Simulation summary

## H-covered Ru(0001) (θ = 1 ML, fcc sites), C atom (in C8H23N2Si; bonded to 2 H, N and C; C-N 1.50 Å, C-C 1.51 Å; one of 2 alike) of reacted SiH2(NEt2)2 (turned into C8H23N2Si (with H from the slab, on Ru)), surface concentration Γ = 0.63 nm⁻²
r2SCAN ΔSCF on r2SCAN+rVV10 geometries results
remark: not checked against measurements; other products may be lower
core-level C 1s binding-energy shift (relative to C bonded to 2 H, N and C in gaseous SiH2(NEt2)2, after adding the adsorbate-free surface's work function): 0.48 eV
initial-state part of the C 1s shift (relative to C bonded to 2 H, N and C in gaseous SiH2(NEt2)2, after adding the adsorbate-free surface's work function): 2.20 eV
final-state (screening) part of the C 1s shift (relative to C bonded to 2 H, N and C in gaseous SiH2(NEt2)2, after adding the adsorbate-free surface's work function): -1.72 eV

## eclipsed parallel GaSe bilayer (AbbA AbbA stacking), anion sites in capitals, lowest plane first, at a biaxial strain of -4%
optB86b-vdW results
remark: not checked against measurements; sensitive to the choice of valence shells
energy relative to AbbA BccB stacking: 58.14 meV per unit cell
interlayer spacing between the facing atomic planes: 3.846 Å

## amorphous mixed oxide of indium, gallium and zinc in the atomic proportions 2:1:1, nearest metal to an H on metal at an O vacancy holding one H (charge +1)
LAK on r2SCAN geometries results
remark: such values missed their lab check; a learned potential made the glass; some sites include a lasting rearrangement of the glass
size of the quadrupole coupling C_Q of ⁶⁷Zn (mean over 7 sites where that is Zn): 21.6 MHz
size of the quadrupole coupling C_Q of ⁶⁷Zn (lowest of 7 sites where that is Zn): 15.8 MHz
size of the quadrupole coupling C_Q of ⁶⁷Zn (highest of 7 sites where that is Zn): 32.4 MHz
scatter (1σ) of the size of the quadrupole coupling C_Q of ⁶⁷Zn (over 7 sites where that is Zn): 5.3 MHz
size of the quadrupole coupling C_Q of ⁶⁷Zn (mean over the 4 sites where it's bonded to 3 O and 1 H): 18.4 MHz
size of the quadrupole coupling C_Q of ⁶⁷Zn (mean over the 3 sites where it's bonded to 4 O and 1 H): 25.7 MHz

## theta-Al₂O₃, H interstitial, charge +1, Cs symmetry, local vibrational mode: the highest of 2, mainly a stretch of O-H
r²SCAN results
share of the mode's kinetic energy (on the defect's H): 0.94
share of the mode's kinetic energy (on an O 0.97 Å from the defect's H): 0.06

## amorphous Ga-Zn mixed oxide with a molar Ga-to-Zn ratio of 5:1, O atom (bonded to 3 Ga and 1 Zn; to 3 Ga without the defect; 3.45 Å from the defect) at interstitial H (charge +1; as a hydroxyl; nearest metals Ga at 2.5 Å, Ga at 2.6 Å, Ga at 2.6 Å, Ga at 2.7 Å and Ga at 3.3 Å)
r²SCAN results
remark: such values missed their lab check; a learned potential made the glass; includes a lasting rearrangement of the glass
quadrupole coupling C_Q of ¹⁷O: 4.08 MHz
field-gradient asymmetry η: 0.59

## GaN in P6₃mc, Na interstitial at the c-type screw TD, pure screw, b = [0001] along its own line, minimum-energy core found, single defect in a cell 10.4 Å long along the line
HSE06 on r2SCAN geometries results
remark: the same calculation in r2SCAN missed its lab check in Si
binding energy to the dislocation (positive if they attract, Fermi level 1.36 eV above the valence band): 1.71 eV
binding energy to the dislocation (positive if they attract, Fermi level 3.07 eV above the valence band): 3.49 eV

## α-quartz SiO2(0001) with 9.7 geminal silanols per nm², etch step (*O)2SiF(OH) + HF(g) + H2O(g) → (*O)2SiF2 + H2O(g) + H2O(g) (HF replacing OH, with H2O as the proton's relay), 1.44 nm² cell
RPBE//r2SCAN+rVV10 results
remark: r2SCAN+rVV10 missed its lab check on barriers
activation barrier (from the adsorbed state): 1.22 eV
transition-state energy (relative to the separated reactants): 0.69 eV
reverse barrier (from the adsorbed products): 1.18 eV
overall barrier (largest rise from any state to a later one, desorption included): 1.22 eV

## O vacancy close to the o-HfO₂(100)/a-SiO₂ heterointerface, 4.5 Å into orthorhombic HfO₂ from interface 2, site bonded to 3 Hf
HISS results
remark: one site in one model; the same calculation in HSE06 missed its lab check
transition level above valence band of orthorhombic HfO2 (+2/+1): 4.15 eV
transition level above valence band of orthorhombic HfO2 (+1/0): 4.70 eV
transition level above valence band of orthorhombic HfO2 (0/-2): 6.12 eV